DFT results

Within r²SCAN molecular dynamics, the recoil ejection of HfF(OH) from the surface of amorphous HfO2 with 6.7 OH per nm², then modified (added HF: 1.7 per nm²) (single trajectory, 10.69 eV kick to the whole HfF(OH) group along the outward normal (4 Hf-O surface bonds, Hf 2.06 Å below the topmost atom), 1.19 nm² cell at 0 K, fragment taken as the kicked atoms with the ligands they carried, less any lost on the way) (remark: may be off, as the trajectory didn't conserve energy well; a learned potential made the glass) is found to have a peak restoring force F_max on the ejecting fragment of 7.21 eV/Å and a rise of the departing fragment at the greatest force of 1.09 Å. The recoil ejection of SiF2 from the surface of NH2/NH-terminated a-Si3N4, reconstructed, then dosed with HF at 6.9 nm⁻² (single trajectory, 14.59 eV kick to the whole SiF2 group along the outward normal (2 Si-N surface bonds, Si 3.41 Å below the topmost atom), 1.16 nm² cell at 0 K, fragment taken as the kicked atoms with the ligands they carried, less any lost on the way) was studied in r²SCAN molecular dynamics (remark: a learned potential made the glass), where its peak restoring force F_max on the ejecting fragment equals 7.91 eV/Å and its rise of the departing fragment at the greatest force equals 1.00 Å. Within r²SCAN molecular dynamics, the recoil ejection of Cl from the surface of Si(110), with one H on each top Si atom, then modified (added HCl: 4.8 per nm²) (kick along the outward normal to the Cl atom, which has 1 Cl-Si bond to the surface and is outermost, 1.25 nm² cell at 0 K, one trajectory after a recoil of 4.766 eV, the departing fragment being the kicked atoms with any ligands that hung on them, less any that have broken away) is found to have a peak restoring force F_max on the ejecting fragment of 2.81 eV/Å and a rise of the departing fragment at the greatest force of 2.00 Å. Within r²SCAN molecular dynamics, the recoil ejection of H from the surface of α-quartz SiO2(0001), bare surface closed by siloxane (Si–O–Si) bridges, with HCl added at 7.0 per nm² (kick along the outward normal to the H atom and not to its ligands, which has 1 H-Cl bond to the surface or its ligands and lies 0.05 Å below the highest atom, 1.44 nm² cell at 0 K, one trajectory after a recoil of 6.211 eV, the departing fragment being the kicked atoms with any ligands that hung on them, less any that have broken away) is found to have a peak restoring force F_max on the ejecting fragment of 0.12 eV/Å and a rise of the departing fragment at the greatest force of 0.03 Å.